Calculated properties

Sn2AuLi (P-3m1, No. 164), Li-site Cd, 1 in every 9 substituted by DFT (r2SCAN) → substitution energy 0.81 eV
ordered Si0.5Ge0.5 (P1, No. 1), Ge-site P (site 6 of 6), 1 in every 24 substituted by DFT-PBEsol (remark: doubtful: it includes the strain energy of another functional's geometry) → substitution energy 0.18 eV
TiO2 (P3121), P substituting for O, 1 in 18 by DFT-PBE → substitution energy 5.66 eV
ordered Ge0.125Si0.875 (Pmm2, No. 25), Ge-site Ga, 1 in every 4 substituted by DFT-PBE (remark: doubtful: it includes the strain energy of another functional's geometry) → substitution energy 0.56 eV
CdPtF6 (R-3), In substituting for Pt, 1 in 4 by DFT (r2SCAN) (remark: doubtful: it includes the strain energy of another functional's geometry) → substitution energy -3.26 eV
Co2Cu (P-3m1), Zn substituting for Co, 1 in 18 by DFT (r2SCAN) (remark: doubtful: it includes the strain energy of another functional's geometry) → substitution energy 0.07 eV
InP, In-site Ga, 1 in every 16 substituted by PET-OMAD-S (machine-learned potential) → substitution energy -0.28 eV
ordered Ga1.5Al0.5O3 (R3, No. 146), Al-site In, 1 in every 4 substituted by PBEsol+D3(BJ) (remark: doubtful: it includes the strain energy of another functional's geometry) → substitution energy 4.26 eV
In2Ga3AlN6 (P3m1), C substituting for N (site 6 of 6), 1 in 24 by DFT-PBEsol → substitution energy 3.43 eV
Ge2SiN4 (Imma), Bi substituting for Ge (6-fold site), 1 in 8 by DFT-PBEsol → substitution energy 5.71 eV
rock salt HfN, N-site C, 1 in every 16 substituted by DFT-PBEsol → substitution energy 1.40 eV
MoZrS3Te (P3m1, No. 156), Zr-site vanadium, 1 in every 4 substituted by MACE-MPA-0 (machine-learned potential) (remark: doubtful: it includes the strain energy of another functional's geometry) → substitution energy 0.97 eV
RbSn2AsBr2 (P-6m2), Se substituting for Br, 1 in 8 by DFT (r2SCAN) (remark: doubtful) → substitution energy 0.89 eV
Mg3S2Te (P3m1, No. 156), Mg-site Al (next to 1 S and 3 Te), 1 in every 12 substituted by r²SCAN+rVV10 (remark: doubtful: it includes the strain energy of another functional's geometry) → substitution energy 2.27 eV
Zr2Hf2N3 (R3m, No. 160), N-site C (next to 3 Hf and 3 Zr), biaxially strained by -0.8% in the ordered crystal's own (0001) plane, 1 out of 12 by DFT-PBE → substitution energy 1.50 eV
BaK3Se2Cl (P4/mmm, No. 123), Cl-site I, 1 in every 4 substituted by DFT (LDA) (remark: doubtful: it includes the strain energy of another functional's geometry) → substitution energy 0.97 eV
HfO2 (P4_2/nmc, No. 137), Hf-site Sn, 1 in every 8 substituted by MACE-MPA-0 (machine-learned potential) → substitution energy 6.25 eV
MnAgPO4 (P-1, No. 2), P-site Si (site 1 of 2), 1 in every 4 substituted by DFT-PBE → substitution energy -0.75 eV
Cr2MoSi6 (C222, No. 21), Mo-site Ta, 1 in every 4 substituted by vdW-DF-cx (remark: doubtful: it includes the strain energy of another functional's geometry) → substitution energy 0.34 eV
NbAlO4 (Pbcn, No. 60), O-site Cl (next to 1 Al and 2 Nb), 1 in every 32 substituted by MACE-MPA-0 (machine-learned potential) → substitution energy 2.44 eV
ordered Sn0.5Ge0.25Si0.25 (P3m1, No. 156), Si-site Ga (next to 1 Ge and 3 Sn), 1 in every 8 substituted by DFT (LDA) (remark: doubtful) → substitution energy -0.25 eV
CdCsF3 (R-3m, No. 166), Cs-site Ca, biaxially strained by +3% in the ordered crystal's own (111) plane, 1 out of 8 by PET-OMat-S (machine-learned potential) → substitution energy -1.22 eV
BP, Al substituting for B in a sheet, 1 in 16 by optB86b-vdW (remark: doubtful: it includes the strain energy of another functional's geometry) → substitution energy 1.08 eV
rock salt AgCl (Fm-3m, No. 225), Ag-site Zn, 1 in every 16 substituted by MACE-MPA-0 (machine-learned potential) → substitution energy -0.85 eV